{"formula": "γ-WO3", "xc": "a learned potential, harmonic, on a structure that the potential relaxed and DFT didn't", "wavenumber of the lowest-lying q = 0 optical phonon computed with an ML potential (negative for an unstable mode) [cm-1]": 54, "highest zone-centre mode wavenumber from an ML force field neglecting LO/TO splitting [cm-1]": 1081, "lowest phonon frequency at cell-doubling wavevectors from a machine-learning potential (negative if imaginary) [cm-1]": 46, "most negative phonon frequency (MLIP, 0 if no imaginary modes) [cm-1]": 0, "upper limit of the phonon spectrum predicted by an ML potential [cm-1]": 1081, "mean phonon frequency ⟨ω⟩ (MLIP) [cm-1]": 412}
{"formula": "AgMg2AlSe4", "sg": "I-42m", "case": "(102) surface", "xc": "r²SCAN+rVV10", "surface energy [J m-2]": 0.6}
{"formula": "Mg2In", "sg": "P-62m", "xc": "r²SCAN", "E_f [eV atom⁻¹]": -0.1}
{"formula": "Ti2ZrO6", "sg": "No. 1", "xc": "r²SCAN+rVV10", "volume per atom [A^3/atom]": 11}